[r²SCAN+D3(BJ)] TaNbMoWSe8 (No. 6): mean Nb–neighbor distance (6 nearest neighbors) = 2.583 Å, mean Ta–neighbor distance (6 nearest neighbors) = 2.573 Å
[r²SCAN+D3(BJ)] NbVS4 (No. 12): mean Nb–neighbor distance (6 nearest neighbors) = 2.451 Å, mean V–neighbor distance (6 nearest neighbors) = 2.392 Å
[r2SCAN] Sr2TaNbO7 (No. 38): mean Nb–neighbor distance (6 nearest neighbors) = 2.000 Å
[r2SCAN] TiNbCo2Cu (No. 26): mean Nb–neighbor distance (6 nearest neighbors) = 2.498 Å
[rev-vdW-DF2] Nb2SnReSe8 (No. 8): mean Nb–neighbor distance (6 nearest neighbors) = 2.601 Å, mean Sn–neighbor distance (6 nearest neighbors) = 2.812 Å
[r²SCAN+D3(BJ)] Nb2MoWSe8 (No. 6): mean Nb–neighbor distance (6 nearest neighbors) = 2.579 Å
[r2SCAN] TaNb3As2P2 (No. 8): mean Nb–neighbor distance (6 nearest neighbors) = 2.584 Å, mean Ta–neighbor distance (6 nearest neighbors) = 2.578 Å
[r2SCAN] TiNb2Co4Ge4 (No. 44): mean Nb–neighbor distance (6 nearest neighbors) = 2.717 Å
[r²SCAN+D3(BJ)] Nb2VS6 (No. 8): mean Nb–neighbor distance (6 nearest neighbors) = 2.460 Å, mean V–neighbor distance (6 nearest neighbors) = 2.410 Å
[r2SCAN] Sr2NbSbO7 (No. 8): mean Nb–neighbor distance (6 nearest neighbors) = 2.001 Å, mean Sb–neighbor distance (6 nearest neighbors) = 1.993 Å
[r2SCAN] TaNb3Se3S3 (No. 6): mean Nb–neighbor distance (6 nearest neighbors) = 2.612 Å, mean Ta–neighbor distance (6 nearest neighbors) = 2.580 Å
[r2SCAN] NbP4 (No. 15): mean Nb–neighbor distance (6 nearest neighbors) = 2.514 Å
[r²SCAN+D3(BJ)] TaNbMoS5Se (No. 1): mean Nb–neighbor distance (6 nearest neighbors) = 2.483 Å
[r2SCAN] Hf4Nb3C7 (C2/m): mean Nb–neighbor distance (6 nearest neighbors) = 2.261 Å
[r2SCAN] YNbSe4 (C2/c): mean Nb–neighbor distance (6 nearest neighbors) = 2.599 Å